Computed values

With DFT-r2SCAN, we obtain for S on O's site next to Sn on Zn's site in wurtzite ZnO (P63mc) (charge +2) an average net Bader charge of 3 oxygen atoms at a distance of 2.4 Å from the defect centre of -1.27 e, an average net Bader charge of 3 zinc atoms at a distance of 2.9 Å from the defect centre of 1.21 e, a Bader effective charge of an individual O atom at a distance of 3.4 Å from the defect center of -1.30 e, an average net Bader charge of 3 oxygen atoms at a distance of 3.6 Å from the defect centre of -1.26 e, an average net Bader charge of 3 zinc atoms at a distance of 4.0 Å from the defect centre of 1.27 e and a Bader effective charge of an individual Zn atom at a distance of 4.5 Å from the defect center of 1.29 e.
Calculations on tetragonal (P42/nmc) Hf0.5Zr0.5O2 with N on 1.56% of the anion sites and F on 1.56% of the anion sites (0 GPa, Hf16Zr16O62NF quasirandom supercell, single configuration) with DFT (LDA) (remark: the same calculation in r2SCAN+rVV10 missed its lab check; functionals disagree widely) yield a ⟨ε^S⟩, static relative permittivity of 47.9, a smallest eigenvalue of the static εr tensor at zero strain change of 19.9, an ε2^S (static, ε1^S ≤ ε2^S ≤ ε3^S, principal values) of 59.4 and a largest principal low-frequency dielectric constant, clamped (fixed strain) of 64.4.
With ωB97M-V/SMD//B3LYP-D4, we obtain for the second transition state in the aqueous cleavage of the Si-N bond of Si(OH)3-N(SiH3)2 (a cluster model of silicon nitride) by water (3 further explicit waters, in pure water, associative path; at this point: H transfer) a Si–N(leaving group) Wiberg bond index of 0.55, an IAO-derived charge of the silicon center of 1.83 e and a charge of the departing N atom in the intrinsic atomic orbital basis of -1.23 e.
Calculations on a Zn atom (bonded to 4 O; 2.67 Å from the defect) at interstitial H (charge -1; as H on metal; nearest metals Ga at 1.6 Å, Ga at 1.9 Å, Ga at 2.6 Å, Zn at 2.7 Å and Zn at 3.2 Å) in amorphous oxide of Ga and Zn in the atomic ratio 2:1 with LAK on r2SCAN geometries (remark: such values missed their lab check; a learned potential made the glass; usually not the lowest form at this charge) yield a ⁶⁷Zn quadrupole coupling C_Q (eQV_zz/h) of 15.9 MHz.